Computed values

r²SCAN ΔSCF on r²SCAN+rVV10 geometries run on bare C54-TiSi2(001), surface Ti atom (bonded to 7 Si, and to F and C of the adsorbate; level with the adsorbate-free surface's top heavy atom; one of 2 alike) beside intact adsorbed CF2, coverage 0.64 per nm² (remark: its lab check passed, but had no case like this; the thin slab distorts; the surface is metastable, as it has a lower form; at best metastable, as a reacted form is lower) finished: Ti 2p3/2 binding energy shift relative to the substrate peak = 0.52 eV, initial-state Ti 2p3/2 chemical shift referenced to the substrate signal = 0.94 eV, relaxation contribution to the Ti 2p3/2 chemical shift with respect to the substrate peak = -0.42 eV